Calculated properties

According to r2SCAN+rVV10, the etch step *MoO2 + *F → MoO2F(g) (the Mo is an adatom, and takes F from the terrace) on Mo(110) with 0.9 F per nm² on its terrace (1.12 nm² cell) has a Bader charge of the reacting F atom at the transition state of -0.74 e.